Q: What does LDA give for GaAuTeSe (I2₁2₁2₁) (remark: doubtful: it includes the strain energy of another functional's geometry)?
A: The energy of mixing from AuGaTe2 and AuGaSe2 in the I-42d structure is 21.93 meV/atom.